Calculated properties

CuAu-ordered AlGaN2 in P-4m2
functional: DFT (PBE)
density: 4.624 g/cm³
mean distance to the nearest neighbour: 1.923 Å
lattice constant a: 3.168 Å
lattice constant c: 4.462 Å
mean distance from the N site to its 4 nearest neighbours: 1.938 Å

Na2CoPbO4 in C2/m
functional: DFT (PBE)
density: 6.223 g/cm³
mean distance to the nearest neighbour: 2.230 Å
lattice constant a: 11.09 Å
lattice constant b: 3.253 Å
lattice constant c: 5.650 Å
β of the conventional cell: 99.88 °

GaGe2SbTe5 in P3m1
functional: rev-vdW-DF2
density: 6.335 g/cm³
mean distance to the nearest neighbour: 2.929 Å
lattice constant a: 4.200 Å
lattice constant c: 16.73 Å
mean distance from the Ga site to its 6 nearest neighbours: 2.937 Å

YMgAl in P-62m
functional: DFT (PBEsol)
density: 3.402 g/cm³
mean distance to the nearest neighbour: 2.913 Å
lattice constant a: 7.179 Å
lattice constant c: 4.600 Å
mean distance from the Mg site to its first shell of neighbours: 2.983 Å

BaSrPd4Bi4 in C2/m
functional: DFT (PBE)
density: 9.055 g/cm³
mean distance to the nearest neighbour: 2.902 Å
lattice constant a: 12.51 Å
lattice constant b: 4.791 Å
lattice constant c: 10.45 Å
β of the conventional cell: 119.5 °

Li18Sn5Si3 in P3m1
functional: DFT (PBE)
density: 2.910 g/cm³
mean distance to the nearest neighbour: 2.688 Å
lattice constant a: 4.600 Å
lattice constant c: 25.00 Å
mean distance from the Sn site to its first shell of neighbours: 2.970 Å

TiAl in R-3m
functional: DFT (PBE)
density: 3.697 g/cm³
mean distance to the nearest neighbour: 2.867 Å
lattice constant a: 2.884 Å
lattice constant c: 14.00 Å
shortest distance from Al to another atom: 2.867 Å
measured: TiAl (P4/mmm): density = 3.9 g/cm³

Pb2CdCl6 in P3m1
functional: rev-vdW-DF2
density: 4.772 g/cm³
mean distance to the nearest neighbour: 2.835 Å
lattice constant a: 4.141 Å
mean distance from the Cl site to its 3 nearest neighbours: 2.835 Å

wurtzite AlP
functional: DFT (PBEsol)
density: 2.352 g/cm³
mean distance to the nearest neighbour: 2.366 Å
lattice constant a: 3.861 Å
lattice constant c: 6.339 Å
mean distance from the P site to its 4 nearest neighbours: 2.369 Å
measured: AlP (zincblende, F-43m): density = 2.424 g/cm³ (calculated from unit cell)

MnWSi2 in Amm2
functional: DFT (PBEsol)
density: 9.455 g/cm³
mean distance to the nearest neighbour: 2.392 Å
lattice constant a: 3.973 Å
lattice constant b: 3.010 Å
lattice constant c: 8.664 Å
mean distance from the Si site to its 2 nearest neighbours: 2.424 Å

HgSe in P63mc
functional: DFT (PBEsol)
density: 7.999 g/cm³
mean distance to the nearest neighbour: 2.661 Å
lattice constant a: 4.345 Å
lattice constant c: 21.30 Å
mean distance from the Se site to its 4 nearest neighbours: 2.661 Å
measured: HgSe (tiemannite, F-43m): density = 8.266 g/cm³

FeTe in P63/mmc
functional: DFT (PBE)
remark: not the ground state; doubtful
density: 7.731 g/cm³
mean distance to the nearest neighbour: 2.714 Å
lattice constant a: 4.020 Å
lattice constant c: 5.630 Å
mean distance from the Fe site to its 8 nearest neighbours: 2.740 Å
measured: a = 3.8, c = 5.65 Å (NiAs type, composition may deviate from nominal); FeTe (tetragonal, P4/nmm): density = 6.8 g/cm³ (298 K)